Relaxed structures from a DFT study of Hf on Si's site near the interface of monoclinic HfO2(001) on amorphous SiO2

They can include metastable forms and reference structures, such as a clean host or a free molecule. Learned potentials proposed many of the starting structures, and made any amorphous part.

A periodic cell (Hf51O178Si38), relaxed in r2SCAN:
267
Lattice="11.4649 0 0 0.1224 11.5557 0 0 0 26.6217" pbc="T T T"
O 2.88 8.681 0.037
O 10.487 1.832 0.082
O 0.54 4.068 0.082
O 3.428 11.335 0.131
O 5.98 4.47 0.226
O 1.311 6.739 0.188
O 7.88 8.982 0.233
O 2.72 2.278 0.494
O 0.556 9.294 0.468
O 9.726 5.239 0.638
O 7.417 0.322 0.677
O 5.37 7.12 0.746
Hf 5.631 11.506 0.77
Hf 9.948 9.014 0.948
Hf 3.365 6.84 1.032
Hf 0.749 2.258 1.221
Hf 7.751 4.591 1.162
Hf 9.105 0.823 1.391
Hf 4.675 3.261 1.371
Hf 2.377 10.134 1.532
Hf 0.098 5.589 1.575
O 8.25 2.744 1.738
O 3.537 4.934 1.687
O 1.145 0.314 1.764
Hf 6.82 8.051 1.751
O 5.832 9.767 1.915
O 10.653 7.386 2.011
O 5.435 1.509 2.374
O 10.098 10.706 2.397
O 7.73 6.175 2.468
O 3.283 8.375 2.53
O 0.892 3.801 2.553
O 10.788 1.774 2.738
O 6.236 4.059 2.746
O 8.598 8.671 2.748
O 1.725 6.329 2.78
O 3.835 10.999 2.773
O 3.511 2.898 3.2
O 8.137 0.612 3.297
O 10.377 5.168 3.282
O 1.244 9.757 3.271
O 5.851 7.599 3.503
Hf 0.189 0.023 3.649
Hf 7.123 2.346 3.647
Hf 2.582 4.646 3.709
Hf 9.506 6.994 3.728
Hf 4.818 9.396 3.76
Hf 3.953 1.098 4.028
Hf 1.752 7.965 4.143
Hf 8.661 10.342 4.095
Hf 10.847 3.371 4.164
Hf 6.306 5.691 4.168
O 1.916 0.82 4.391
O 4.302 5.412 4.448
O 6.642 10.05 4.449
O 8.835 3.095 4.47
O 11.23 7.579 4.577
O 5.856 1.35 5.017
O 10.54 10.571 5.044
O 1.302 3.658 5.104
O 8.214 5.95 5.111
O 3.631 8.276 5.145
O 11.135 1.489 5.335
O 6.581 3.812 5.348
O 4.361 10.758 5.346
O 2.047 6.096 5.404
O 8.95 8.404 5.382
O 3.58 2.073 5.89
O 1.352 8.99 5.93
O 8.271 11.307 5.926
O 10.487 4.378 5.979
O 5.946 6.6 6.043
Hf 1.577 1.748 6.289
Hf 8.467 4.071 6.342
Hf 6.272 10.974 6.299
Hf 3.918 6.367 6.374
Hf 10.838 8.63 6.363
Hf 9.896 0.429 6.714
Hf 5.314 2.761 6.706
Hf 0.765 5.073 6.8
Hf 7.694 7.355 6.791
Hf 3.1 9.668 6.752
O 2.13 11.459 7.031
O 8.947 2.242 7.108
O 4.358 4.544 7.124
O 6.707 9.133 7.092
O 11.31 6.865 7.238
O 6.203 1.057 7.644
O 10.874 10.286 7.645
O 1.647 3.356 7.706
O 8.571 5.658 7.764
O 4 7.96 7.757
O 0.089 1.296 7.945
O 4.776 10.525 7.926
O 7.003 3.637 7.977
O 2.441 5.921 8.036
O 9.345 8.198 8.039
O 8.818 0.087 8.518
O 4.274 2.436 8.524
O 2.008 9.307 8.512
O 11.157 4.716 8.628
O 6.661 7.036 8.68
Hf 7.902 1.88 8.9
Hf 5.662 8.81 8.945
Hf 1.079 11.12 8.882
Hf 3.321 4.213 8.977
Hf 10.223 6.519 9.085
Hf 4.698 0.603 9.283
Hf 0.158 2.898 9.376
Hf 7.098 5.209 9.442
Hf 9.38 9.838 9.366
Hf 2.493 7.556 9.464
O 2.701 0.259 9.653
O 7.392 9.527 9.725
O 9.63 2.443 9.851
O 5.095 4.886 9.861
O 0.53 7.097 9.922
O 6.59 0.835 10.241
O 11.263 10.127 10.202
O 2.026 3.174 10.292
O 8.966 5.366 10.393
O 4.434 7.731 10.39
O 0.454 0.99 10.546
O 7.325 3.289 10.527
O 5.133 10.228 10.505
O 2.835 5.6 10.636
O 9.693 7.905 10.739
O 4.315 1.618 11.059
O 2.114 8.824 11.115
O 8.972 10.949 11.137
O 11.252 3.855 11.258
Hf 2.311 1.196 11.528
O 6.719 6.105 11.534
Hf 9.212 3.616 11.592
Hf 4.712 5.902 11.648
Hf 7.063 10.446 11.604
Hf 0.118 8.227 11.728
Hf 6.131 2.181 11.796
Hf 10.758 11.521 11.846
Hf 3.865 9.446 11.905
Hf 1.558 4.58 12.036
O 3.033 11.126 12.332
Hf 8.418 7.02 12.423
O 7.532 8.749 12.382
O 5.008 3.836 12.502
O 1.474 6.854 12.576
O 10.996 9.812 12.709
O 9.644 1.644 12.794
O 2.538 2.87 12.829
O 7.215 0.656 12.869
O 7.612 3.058 13.04
O 4.015 7.684 13.004
O 0.716 0.633 13.144
O 9.358 4.92 13.093
O 5.468 10.484 13.072
O 10.5 7.045 13.184
O 3.291 5.367 13.284
Si 3.989 3.068 13.548
O 4.779 1.564 13.587
Si 8.253 1.691 13.649
Si 2.721 6.862 13.606
O 0.483 4.753 13.655
Si 10.595 5.552 13.957
Si 5.042 0.019 14.235
O 1.601 9.791 14.266
O 8.125 6.92 14.399
Si 0.86 11.272 14.472
O 10.81 11.028 15.044
O 3.825 3.43 15.066
O 2.296 7.381 15.078
O 3.938 10.978 15.055
O 8.203 1.661 15.268
O 6.148 0.224 15.375
O 10.416 5.33 15.548
O 8.959 9.141 15.527
Si 1.608 8.776 15.553
O 1.562 0.39 15.712
Si 8.315 7.658 15.814
O 11.523 8.643 15.975
Si 10.351 9.789 16.003
Si 6.884 1.372 16.232
Si 2.94 11.09 16.309
O 5.985 2.724 16.389
Si 4.58 3.552 16.482
O 6.876 7.739 16.518
O 4.719 5.138 16.701
O 2.461 9.574 16.69
O 9.25 6.987 16.985
Si 10.388 5.839 17.09
O 3.501 0.295 17.542
O 0.395 6.409 17.488
O 10.217 10.364 17.485
O 3.552 2.94 17.553
O 7.185 0.777 17.699
O 4.651 7.661 17.709
Si 6.157 8.282 17.848
O 6.365 9.878 17.804
Si 4.358 6.079 17.979
O 10.059 4.737 18.259
Si 3.116 1.636 18.387
O 2.818 5.901 18.394
O 1.537 1.581 18.672
Si 7.026 11.056 18.697
Si 1.316 6.289 18.82
O 5.396 5.543 19.094
Si 10.051 10.57 19.067
O 6.72 7.772 19.29
O 8.458 10.685 19.369
O 10.747 0.332 19.481
O 1.337 7.703 19.587
O 3.989 1.674 19.726
Si 10.719 4.372 19.744
Si 0.406 1.431 19.832
O 0.677 5.171 19.784
O 5.914 11.304 19.837
O 11.079 2.808 19.903
O 10.72 9.328 19.865
Si 6.285 6.442 20.123
O 1.771 10.108 20.429
Si 0.7 8.88 20.454
Si 4.816 0.694 20.704
O 7.538 5.676 20.689
O 9.824 4.727 21.005
O 1.198 0.991 21.204
O 5.23 6.73 21.346
O 5.834 1.548 21.594
Si 2.174 11.199 21.569
O 3.784 11.451 21.553
O 5.126 4.035 21.773
Si 8.455 4.985 21.889
O 0.507 8.45 22.013
O 7.711 3.468 22.059
Si 6.224 2.943 22.301
Si 4.9 5.53 22.367
O 3.396 5.661 22.956
O 1.674 10.573 23.007
O 8.592 5.769 23.216
Si 0.696 9.301 23.366
O 5.802 5.56 23.695
O 5.968 2.547 23.886
O 10.747 9.789 23.955
O 10.037 0.671 24.338
O 11.352 2.929 24.419
O 1.593 4.954 24.497
Si 3.164 5.182 24.483
O 8.222 10.203 24.482
O 3.526 1.35 24.609
O 1.3 8.361 24.552
Si 9.723 10.705 24.779
Si 4.741 2.425 24.882
O 3.929 3.823 24.945
O 10.551 5.385 24.868
O 6.501 8.083 24.853
Si 0.266 4.348 25.103
Si 11.072 1.55 25.178
Hf 5.962 6.295 25.44
Si 7.111 9.454 25.414
O 1.087 0.948 25.64
O 3.76 6.237 25.591
Si 9.493 6.13 25.808
O 5.907 10.458 25.758
Si 2.701 1.057 25.97
O 7.883 5.875 25.994
O 9.964 7.645 26.043
Si 1.382 8.244 26.143
O 5.208 1.949 26.395
O 9.913 10.752 26.402

A periodic cell (Hf51O178Si38, charge +3, net moment 1 μB), relaxed in r2SCAN:
267
Lattice="11.4649 0 0 0.1224 11.5557 0 0 0 26.6217" pbc="T T T"
O 10.506 1.872 0.076
O 0.549 4.125 0.071
O 2.892 8.701 0.08
O 3.438 11.342 0.121
O 6.004 4.511 0.229
O 1.325 6.766 0.224
O 7.946 8.97 0.285
O 2.723 2.286 0.499
O 0.568 9.338 0.471
O 9.75 5.243 0.711
O 7.325 0.302 0.784
O 5.379 7.112 0.828
Hf 9.989 9.033 1.014
Hf 5.452 11.525 0.968
Hf 3.365 6.863 1.09
Hf 0.766 2.286 1.213
Hf 7.762 4.585 1.182
Hf 9.175 0.829 1.404
Hf 4.689 3.301 1.397
Hf 0.148 5.606 1.621
Hf 2.354 10.145 1.558
O 8.241 2.715 1.704
O 3.534 4.939 1.695
O 1.156 0.339 1.776
Hf 6.852 8.039 1.801
O 5.832 9.736 1.92
O 10.689 7.404 2.048
O 5.46 1.517 2.399
O 10.134 10.722 2.423
O 7.754 6.168 2.491
O 0.918 3.8 2.563
O 3.293 8.407 2.57
O 10.77 1.779 2.719
O 6.264 4.056 2.746
O 3.91 11.048 2.709
O 1.764 6.346 2.805
O 8.632 8.679 2.778
O 3.554 2.913 3.224
O 8.14 0.607 3.263
O 10.424 5.185 3.321
O 1.272 9.782 3.306
O 5.897 7.619 3.557
Hf 0.203 0.044 3.677
Hf 7.146 2.35 3.668
Hf 2.603 4.65 3.742
Hf 9.531 6.999 3.766
Hf 4.834 9.391 3.785
Hf 3.963 1.115 4.072
Hf 8.676 10.344 4.124
Hf 10.866 3.376 4.182
Hf 6.33 5.69 4.199
Hf 1.771 7.974 4.192
O 1.941 0.824 4.401
O 4.323 5.429 4.449
O 6.653 10.079 4.445
O 8.853 3.101 4.463
O 11.251 7.596 4.604
O 5.876 1.36 5.031
O 1.323 3.659 5.118
O 8.24 5.957 5.133
O 10.559 10.582 5.066
O 3.655 8.282 5.174
O 11.155 1.496 5.33
O 4.361 10.765 5.344
O 6.601 3.816 5.35
O 2.064 6.099 5.419
O 8.961 8.418 5.39
O 3.596 2.067 5.917
O 8.282 11.321 5.931
O 10.503 4.371 5.995
O 1.375 8.979 5.986
O 5.964 6.578 6.07
Hf 1.59 1.752 6.309
Hf 6.284 10.98 6.313
Hf 8.483 4.081 6.36
Hf 3.938 6.37 6.39
Hf 10.845 8.64 6.388
Hf 9.909 0.442 6.732
Hf 5.342 2.765 6.724
Hf 0.774 5.076 6.818
Hf 7.708 7.363 6.808
Hf 3.123 9.676 6.788
O 2.13 11.452 7.044
O 8.959 2.252 7.111
O 4.358 4.535 7.121
O 6.694 9.127 7.079
O 11.321 6.866 7.25
O 6.219 1.054 7.655
O 1.659 3.356 7.717
O 10.893 10.291 7.675
O 8.581 5.657 7.783
O 4.007 7.953 7.778
O 0.098 1.306 7.947
O 4.786 10.53 7.935
O 7.008 3.639 7.98
O 2.452 5.919 8.048
O 9.354 8.21 8.024
O 8.843 0.109 8.52
O 4.302 2.438 8.54
O 2.056 9.32 8.604
O 11.18 4.723 8.659
O 6.68 7.051 8.701
Hf 7.913 1.888 8.91
Hf 1.085 11.132 8.899
Hf 3.335 4.194 8.97
Hf 5.672 8.812 8.954
Hf 10.233 6.531 9.091
Hf 4.71 0.605 9.297
Hf 0.163 2.892 9.386
Hf 9.391 9.845 9.365
Hf 7.102 5.212 9.454
Hf 2.49 7.515 9.458
O 2.711 0.277 9.647
O 7.397 9.588 9.68
O 9.64 2.456 9.862
O 5.081 4.899 9.858
O 0.523 7.124 9.942
O 11.293 10.114 10.242
O 6.6 0.854 10.252
O 2.058 3.136 10.291
O 8.975 5.4 10.421
O 4.414 7.738 10.419
O 0.464 0.987 10.544
O 7.334 3.304 10.534
O 5.152 10.229 10.515
O 2.804 5.589 10.65
O 9.654 7.97 10.684
O 4.325 1.591 11.092
O 8.984 10.98 11.119
O 2.111 8.76 11.211
O 11.29 3.791 11.304
Hf 2.324 1.161 11.539
O 6.704 6.078 11.505
Hf 9.227 3.625 11.612
Hf 7.085 10.49 11.584
Hf 4.712 5.899 11.658
Hf 11.49 8.358 11.709
Hf 6.141 2.205 11.809
Hf 10.623 0.039 11.868
Hf 1.63 4.487 11.99
Hf 3.98 9.434 11.963
Hf 8.377 7.029 12.35
O 7.468 8.744 12.3
O 3.005 11.047 12.28
O 4.975 3.831 12.521
O 1.545 7.213 12.611
O 9.644 1.678 12.823
O 10.925 9.894 12.753
O 7.223 0.687 12.877
O 2.538 2.833 12.866
O 7.619 3.094 13.052
O 9.443 4.934 13.074
O 10.449 7.151 13.115
O 4.127 7.672 13.057
O 5.486 10.498 13.079
O 0.724 0.64 13.155
O 3.232 5.42 13.237
O 0.611 5.105 13.536
O 4.779 1.542 13.622
Si 3.998 3.027 13.584
Si 8.248 1.725 13.679
Si 2.791 6.926 13.658
Si 10.624 5.687 13.896
Si 5.063 0.004 14.277
O 8.029 6.858 14.289
O 1.606 9.813 14.277
Si 0.861 11.286 14.5
O 3.836 3.468 15.076
O 2.366 7.409 15.129
O 3.956 10.927 15.061
O 10.832 11.021 15.118
O 8.201 1.683 15.292
O 6.174 0.212 15.401
O 8.98 9.038 15.36
O 10.508 5.429 15.475
Si 1.613 8.795 15.561
O 1.605 0.437 15.69
Si 8.204 7.631 15.691
O 11.522 8.582 15.902
Si 10.327 9.701 15.945
Si 6.893 1.37 16.267
O 6.754 7.863 16.332
Si 2.95 11.109 16.31
O 5.984 2.719 16.41
Si 4.597 3.575 16.498
O 4.754 5.164 16.704
O 2.411 9.618 16.719
O 9.007 6.853 16.89
Si 10.256 5.841 17.024
O 3.552 0.327 17.512
O 10.058 10.121 17.457
O 3.562 2.979 17.573
O 0.099 6.583 17.615
O 4.579 7.697 17.623
O 7.197 0.757 17.724
Si 6.103 8.27 17.744
Si 4.181 6.14 17.878
O 6.346 9.852 17.861
O 10.011 4.589 18.061
O 2.596 6.003 18.052
Si 3.134 1.651 18.372
O 1.55 1.56 18.616
Si 7.029 11.036 18.724
Si 1.183 6.265 18.767
Si 10.017 10.424 19.028
O 6.703 7.575 19.1
O 4.949 5.605 19.193
O 10.812 0.155 19.309
O 8.452 10.648 19.406
Si 10.714 4.195 19.501
O 0.675 4.96 19.578
Si 0.389 1.304 19.717
O 3.975 1.669 19.733
O 10.965 2.635 19.758
O 1.279 7.509 19.776
O 10.668 9.193 19.863
O 5.933 11.324 19.869
Si 6.163 6.325 19.976
O 7.357 5.282 20.237
O 1.714 9.975 20.443
Si 0.626 8.768 20.512
Si 4.759 0.649 20.702
O 9.783 4.615 20.759
O 1.14 0.895 21.12
Si 8.322 4.708 21.396
O 5.499 6.71 21.416
Si 2.121 11.118 21.522
O 3.725 11.363 21.489
O 5.683 1.487 21.71
O 5.151 4.052 21.874
O 7.673 3.318 21.97
O 0.39 8.431 22.093
Si 6.16 2.868 22.344
Si 5.047 5.567 22.454
O 8.486 5.738 22.683
O 3.549 5.776 23.039
O 1.654 10.555 22.999
Si 0.696 9.296 23.41
O 6.022 5.59 23.744
O 6.022 2.568 23.956
O 10.804 9.804 24.113
O 10.044 0.702 24.355
O 11.374 2.977 24.411
O 1.584 5.043 24.475
Si 3.17 5.227 24.509
O 8.27 10.178 24.509
O 3.56 1.373 24.622
O 1.345 8.349 24.572
Si 9.744 10.748 24.829
Si 4.762 2.454 24.925
O 3.94 3.856 24.935
O 10.456 5.381 24.862
O 6.42 8.177 24.978
Si 0.259 4.408 25.092
Si 11.093 1.596 25.167
Hf 5.951 6.321 25.521
Si 7.187 9.479 25.497
O 1.099 0.974 25.629
O 3.781 6.25 25.645
Si 9.546 6.158 25.944
O 6.109 10.632 25.899
Si 2.71 1.079 25.96
O 7.925 5.938 25.998
O 10.049 7.661 26.102
Si 1.4 8.263 26.162
O 5.2 1.987 26.448
O 9.842 10.841 26.472

A periodic cell (Hf51O178Si38, charge +4), relaxed in r2SCAN:
267
Lattice="11.4649 0 0 0.1224 11.5557 0 0 0 26.6217" pbc="T T T"
O 0.644 4.132 0.021
O 10.525 1.879 0.07
O 2.954 8.686 0.08
O 3.475 11.353 0.148
O 6.052 4.478 0.204
O 1.393 6.754 0.219
O 7.943 8.922 0.234
O 2.79 2.311 0.503
O 0.619 9.31 0.491
O 7.455 0.297 0.702
O 9.8 5.205 0.671
O 5.494 7.097 0.713
Hf 5.677 11.471 0.802
Hf 10.019 9.026 0.982
Hf 3.408 6.855 1.132
Hf 0.792 2.267 1.203
Hf 7.808 4.567 1.176
Hf 9.154 0.815 1.39
Hf 4.72 3.243 1.418
Hf 0.186 5.603 1.598
Hf 2.428 10.154 1.561
O 8.287 2.731 1.739
O 3.625 4.941 1.743
O 1.201 0.337 1.78
Hf 6.896 8.056 1.795
O 10.72 7.386 2.037
O 5.887 9.75 1.951
O 5.479 1.5 2.402
O 10.157 10.706 2.42
O 0.952 3.812 2.533
O 7.796 6.163 2.468
O 3.336 8.393 2.575
O 10.834 1.787 2.727
O 6.289 4.053 2.739
O 1.804 6.344 2.798
O 8.662 8.671 2.763
O 3.898 10.997 2.793
O 3.56 2.888 3.226
O 8.193 0.606 3.311
O 10.451 5.174 3.303
O 1.302 9.77 3.315
O 5.876 7.572 3.507
Hf 0.223 0.03 3.66
Hf 7.162 2.324 3.656
Hf 2.627 4.633 3.734
Hf 9.558 6.983 3.744
Hf 4.86 9.385 3.791
Hf 3.989 1.085 4.054
Hf 8.705 10.339 4.116
Hf 10.883 3.364 4.159
Hf 6.348 5.674 4.173
Hf 1.788 7.974 4.189
O 1.956 0.813 4.414
O 8.87 3.103 4.469
O 4.343 5.402 4.469
O 6.683 10.041 4.47
O 11.272 7.588 4.606
O 5.893 1.334 5.04
O 1.331 3.638 5.11
O 8.248 5.945 5.118
O 10.584 10.56 5.074
O 3.668 8.268 5.184
O 11.162 1.484 5.333
O 6.608 3.798 5.349
O 2.077 6.076 5.422
O 8.976 8.395 5.389
O 4.386 10.736 5.384
O 3.611 2.041 5.933
O 8.305 11.297 5.947
O 10.515 4.37 5.993
O 1.399 8.935 6.033
O 5.98 6.577 6.06
Hf 1.605 1.728 6.294
Hf 8.495 4.074 6.336
Hf 6.308 10.97 6.312
Hf 3.959 6.358 6.372
Hf 10.856 8.632 6.381
Hf 9.926 0.44 6.716
Hf 5.352 2.754 6.709
Hf 0.778 5.061 6.794
Hf 7.718 7.358 6.79
Hf 3.146 9.66 6.798
O 2.113 11.409 7.047
O 8.97 2.251 7.116
O 4.355 4.524 7.127
O 6.698 9.114 7.098
O 11.325 6.851 7.258
O 6.228 1.05 7.665
O 1.664 3.353 7.715
O 10.904 10.286 7.685
O 8.583 5.661 7.778
O 4.011 7.932 7.793
O 0.106 1.302 7.949
O 7.014 3.642 7.977
O 9.364 8.209 8.028
O 4.795 10.52 7.958
O 2.449 5.915 8.056
O 8.853 0.117 8.519
O 4.337 2.446 8.565
O 11.188 4.719 8.673
O 6.674 7.046 8.714
O 2.11 9.317 8.734
Hf 7.914 1.891 8.898
Hf 1.088 11.116 8.896
Hf 3.325 4.164 8.954
Hf 5.677 8.808 8.953
Hf 10.232 6.518 9.071
Hf 4.717 0.599 9.288
Hf 9.388 9.863 9.334
Hf 0.156 2.876 9.372
Hf 7.098 5.204 9.428
Hf 2.477 7.448 9.433
O 2.705 0.346 9.593
O 7.403 9.606 9.672
O 9.634 2.45 9.882
O 5.058 4.914 9.861
O 0.497 7.173 9.968
O 6.602 0.862 10.263
O 2.05 3.103 10.291
O 11.285 10.091 10.263
O 8.959 5.397 10.411
O 0.456 0.971 10.536
O 7.317 3.311 10.532
O 4.363 7.76 10.463
O 5.177 10.232 10.526
O 2.757 5.572 10.661
O 9.584 7.971 10.701
O 4.322 1.539 11.126
O 8.982 10.998 11.106
O 11.279 3.759 11.323
Hf 2.319 1.128 11.511
O 6.678 6.068 11.521
Hf 9.21 3.643 11.607
Hf 4.696 5.879 11.647
O 2.082 8.469 11.555
Hf 7.097 10.52 11.566
Hf 11.325 8.4 11.714
Hf 6.132 2.216 11.804
Hf 10.599 0.089 11.868
Hf 1.605 4.437 11.985
Hf 4.084 9.427 12.014
O 2.879 10.888 12.088
Hf 8.316 7.039 12.349
O 7.384 8.749 12.29
O 4.93 3.83 12.523
O 1.635 7.425 12.506
O 10.85 9.942 12.772
O 7.208 0.705 12.889
O 9.628 1.694 12.854
O 2.509 2.801 12.871
O 0.728 0.641 13.149
O 7.604 3.116 13.05
O 9.45 4.967 13.061
O 4.161 7.678 13.138
O 5.458 10.53 13.104
O 3.177 5.45 13.221
O 10.405 7.217 13.159
O 0.622 5.285 13.459
O 4.761 1.548 13.641
Si 3.965 3.011 13.586
Si 8.224 1.75 13.696
Si 2.821 6.946 13.694
Si 10.608 5.732 13.902
Si 5.038 0.03 14.313
O 8.012 6.881 14.287
O 1.542 9.831 14.286
Si 0.804 11.306 14.505
O 3.77 3.47 15.068
O 2.252 7.415 15.11
O 3.898 10.978 15.064
O 10.768 11.065 15.114
O 8.149 1.724 15.309
O 6.146 0.221 15.433
O 8.923 9.089 15.406
O 10.495 5.419 15.479
Si 1.542 8.823 15.572
O 1.535 0.449 15.708
Si 8.172 7.659 15.684
O 11.458 8.641 15.948
Si 10.268 9.768 15.982
Si 6.845 1.405 16.286
O 6.697 7.863 16.28
Si 2.887 11.132 16.321
O 5.914 2.74 16.415
Si 4.521 3.589 16.494
O 4.664 5.187 16.67
O 2.385 9.623 16.711
O 8.976 6.871 16.872
Si 10.222 5.857 17.032
O 3.447 0.357 17.539
O 10.027 10.234 17.486
O 3.486 3.006 17.574
O 0.086 6.589 17.58
O 4.537 7.711 17.618
O 7.133 0.794 17.746
Si 6.066 8.282 17.693
O 6.324 9.858 17.822
Si 4.124 6.155 17.862
O 2.553 6.007 18.101
O 9.945 4.685 18.165
Si 3.035 1.691 18.389
O 1.452 1.643 18.662
Si 6.959 11.051 18.715
Si 1.133 6.339 18.778
O 6.724 7.555 19.011
O 4.932 5.599 19.148
Si 9.95 10.516 19.065
O 10.693 0.28 19.383
O 8.372 10.684 19.422
Si 10.638 4.324 19.625
O 3.899 1.697 19.739
O 0.583 5.116 19.689
O 1.251 7.648 19.691
Si 0.302 1.406 19.787
O 5.809 11.293 19.817
O 10.91 2.766 19.88
Si 6.176 6.313 19.869
O 10.604 9.281 19.895
O 7.317 5.221 20.177
O 1.628 10.086 20.433
Si 0.58 8.851 20.503
Si 4.669 0.634 20.673
O 9.712 4.757 20.921
O 1.071 0.981 21.175
O 5.559 6.717 21.334
Si 8.196 4.675 21.413
O 3.646 11.395 21.503
Si 2.037 11.187 21.551
O 5.641 1.433 21.667
O 7.662 3.219 21.891
O 5.164 4.012 21.889
O 0.418 8.433 22.072
Si 6.162 2.772 22.317
Si 5.266 5.545 22.366
O 7.929 5.714 22.772
O 1.588 10.591 23.014
O 4.051 5.911 23.344
O 6.617 5.481 23.425
Si 0.671 9.293 23.412
O 6.084 2.48 23.921
O 10.739 9.747 24.057
O 10.086 0.676 24.357
O 11.424 2.959 24.389
O 1.725 4.964 24.372
O 8.235 10.206 24.521
O 3.587 1.388 24.634
Si 3.288 5.188 24.599
O 1.353 8.367 24.576
O 10.564 5.389 24.814
Si 9.736 10.725 24.824
Si 4.847 2.387 24.928
O 4.141 3.856 24.921
O 6.561 7.999 24.866
Si 0.357 4.391 25.046
Si 11.12 1.587 25.171
Si 7.148 9.407 25.439
Hf 5.988 6.253 25.521
O 1.139 1.006 25.668
O 3.809 6.178 25.77
O 5.923 10.371 25.81
O 7.977 5.831 25.903
Si 9.6 6.114 25.904
Si 2.755 1.079 25.991
O 10.069 7.622 26.092
Si 1.458 8.264 26.169
O 5.294 1.942 26.435
O 9.932 10.78 26.448
